Crystal; Space group; Case; Functional; Remark; Result
hexagonal GeO2; -; aluminum replacing germanium paired with a hydrogen interstitial defect (Al_Ge–H_i); PBE0; "the host may rearrange around Al_Ge–H_i(-2); at or just beyond a band edge in HSE06"; "(0/-2) CTL above the VBM 6.02 eV; (0/-2) CTL below the CBM 0.28 eV"
BiSb3Te6; Cm, no. 8; bismuth interstitial (Bi_i); HSE06; further charges may be stable; "(+3/+1) CTL above the VBM 0.42 eV; (+3/+1) CTL below the CBM 0.09 eV; (+1/-1) CTL above the VBM 0.44 eV; (+1/-1) CTL below the CBM 0.08 eV"